{"formula": "ScSO", "sg": "Cm", "xc": "r2SCAN", "remark": "doubtful: the cell and its end members may not have kept one structure", "mixing energy relative to ScO2 and ScS2 in the C2/m structure [meV/atom]": 98.69}